First-principles data

| Compound | Case | Functional | Remark | Result |
|---|---|---|---|---|
| interstitial H near the Si(001)/HfSiO4 interface | 0.1 Å into the Si from interface 1, the upper (001) face of Si against HfSiO4, bonded to 1 O at charge +1, bonded to 1 Si at charge -1 | TASK | one site in one model; a metastable level in HSE06; its rebonding leaves an atom further out short of a bond; its depth differs with its charge; the same calculation in HSE06 missed its lab check | transition level above valence band of Si (0/-1) 0.10 eV |
| a Si vacancy near the interface of HfO2 on Si(001) | 4.6 Å into the Si from interface 2, the lower (001) face of Si against HfO2, at a site bonded to 4 Si | HISS | one site in one model; one charge is only metastable; the same calculation in HSE06 missed its lab check | transition level above valence band of Si (+2/+1) -0.04 eV |
| interstitial H near the interface of Hf0.5Zr0.5O2/SiO2 on Si(001) | 1.7 Å into the amorphous SiO2 from interface 2, the first interface of SiO2 with Hf0.5Zr0.5O2, bonded to 1 O at charge +1, bonded to 2 Hf at charge -1 | hybrid DFT (HSE06) | one site in one model; one charge is only metastable; this method missed its lab check | transition level above valence band of Si (+1/0) 2.81 eV; transition level below conduction band of Si (+1/0) -1.68 eV; transition level above valence band of amorphous SiO2 (+1/0) 6.41 eV; transition level below conduction band of amorphous SiO2 (+1/0) 1.06 eV; transition level above valence band of amorphous Hf0.5Zr0.5O2 (+1/0) 5.91 eV; transition level below conduction band of amorphous Hf0.5Zr0.5O2 (+1/0) -0.60 eV |
| an O vacancy with added Cl near the interface of Al2O3 on Si(001) | 0.2 Å into the amorphous Al2O3 from interface 1, the upper (001) face of Si against Al2O3 | TASK | one site in one model; a metastable level in HSE06; the same calculation in HSE06 missed its lab check | transition level above valence band of Si (0/-1) 0.58 eV |
| interstitial C near the Si(001)/Si4O5N2 interface | 0.7 Å into the Si from interface 2, bonded to 1 H + 3 Si at charge +2, bonded to 3 Si at charge -2 | DFT (r2SCAN) | one site in one model; one charge is only metastable; the defect moves or rebonds away from this site; the same calculation in HSE06 missed its lab check | transition level above valence band of Si (+2/+1) -1.22 eV |
| interstitially incorporated Fe close to where the SiO2 film meets the Si(001) substrate in model 2 | 1.5 Å into the Si from interface 1, bonded to 4 O at charge +2, bonded to 6 Si at charge -2 | TASK | one site in one model; one charge is only metastable; includes a wider rearrangement of the stack; its rebonding leaves an atom further out short of a bond; the defect moves or rebonds away from this site | transition level above valence band of Si (-1/-2) 1.78 eV |
| an O vacancy near the interface of Al2O3/SiO2 on Si(001) | 1.4 Å into the amorphous SiO2 from interface 4, the lower (001) face of Si against SiO2, at a site bonded to 2 Si | hybrid DFT (HSE06) | one site in one model; one charge is only metastable; this method missed its lab check | transition level above valence band of Si (+1/0) -0.55 eV; transition level below conduction band of Si (+1/0) 1.68 eV; transition level above valence band of amorphous Al2O3 (+1/0) 2.62 eV; transition level below conduction band of amorphous Al2O3 (+1/0) 2.82 eV; transition level above valence band of amorphous SiO2 (+1/0) 3.10 eV; transition level below conduction band of amorphous SiO2 (+1/0) 4.37 eV |
| near-interface Si vacancy in Si3N4/Si(111) | 1.7 Å into the Si from interface 1, at a site bonded to 4 Si | DFT (r2SCAN) | one site in one model; one charge is only metastable; the same calculation in HSE06 missed its lab check | transition level above valence band of Si (-1/-2) 0.94 eV |
| near-interface Si vacancy in Si2N2O/Si(001) | 3.5 Å into the Si from interface 1 | TASK | one site in one model; one charge is only metastable; a nearby site is lower; a lower state of another sort isn't counted; a broken-symmetry spin state; the same calculation in HSE06 missed its lab check | transition level above valence band of Si (+2/+1) -0.61 eV |